Simulation summary

We ran DFT (r2SCAN) on the point defect Gd$_\text{Sn}$ in Zn$_{2}$SnO$_{4}$ in P4$_{1}$22 and found that its non-4f unpaired-electron count for net charge +1 is 0.0, its non-4f unpaired-electron count for net charge 0 is 1 and its non-4f unpaired-electron count for net charge -1 is 0.0.